r2SCAN gives (111) cleavage through a layer of interstitial N in Al (#225) (3.63 N atoms/nm² (1 per 4 primitive in-plane cells), charge-neutral supercell, cleavage plane between atomic layers 2.30 Å apart, N in the crystal prior to cleavage) (remark: estimated from the stress that remains) an expansion normal to the sheet of 0.31 Å.